Calculated properties

With r²SCAN-D4//ωB97X-D3(BJ), we obtain for the gas-phase dissociative ionization e⁻ + MgCp(OSiMe3) → Mg(OSiMe3) + Cp⁺ + 2 e⁻ (remark: not checked against measurements) a thermochemical threshold at 0 K of 11.60 eV.
Calculations on the gas-phase dissociative electron attachment e⁻ + Zn(dmp)2 → Zn(dmp) + dmp⁻ (dmp: 3-dimethylaminopropyl) with ωB97M-V//ωB97X-D3(BJ) (remark: not checked against measurements) yield a thermochemical threshold at 0 K of 3.35 eV.
Calculations on the gas-phase dissociative electron attachment e⁻ + AsMe2(NiPr2) → AsMe(NiPr2)⁻ + CH3 with r²SCAN-D4//ωB97X-D3(BJ) (remark: not checked against measurements) yield a thermochemical threshold at 0 K of 1.64 eV.
Calculations on the gas-phase dissociative electron attachment e⁻ + MoCl4(OMe) → MoCl4 + OCH3⁻ with CCSD(T)//ωB97X-D3(BJ) (remark: not checked against measurements; some of this molecule's thresholds have a large triples correction) yield a thermochemical threshold at 0 K of 0.87 eV.
Calculations on dissociative ionization of gaseous ZrCl4(AsH3) by electron impact to give ZrCl4 + AsH3⁺ + 2 e⁻ with CCSD(T)//ωB97X-D3(BJ) (remark: not checked against measurements) yield a thermochemical threshold at 0 K of 9.97 eV.
Calculations on the gas-phase dissociative electron attachment e⁻ + Si(OMe)3(dmae) → Si(OMe)2(dmae)⁻ (rearranged) + OCH3 (dmae: 2-dimethylaminoethoxo) with r²SCAN-D4//ωB97X-D3(BJ) (remark: not checked against measurements) yield a thermochemical threshold at 0 K of 3.70 eV.
Calculations on the gas-phase dissociative electron attachment e⁻ + Te(NEt2)(OH) → Te(OH)⁻ + NEt2 with B2GP-PLYP-D3(BJ)//ωB97X-D3(BJ) (remark: not checked against measurements) yield a thermochemical threshold at 0 K of 0.26 eV.
With CCSD(T)//ωB97X-D3(BJ), we obtain for the gas-phase dissociative electron attachment e⁻ + RhH(chd) → RhH⁻ + chd (chd: 1,3-cyclohexadiene) (remark: not checked against measurements; some of this molecule's thresholds have a large triples correction; spin-contaminated) a thermochemical threshold at 0 K of 1.40 eV.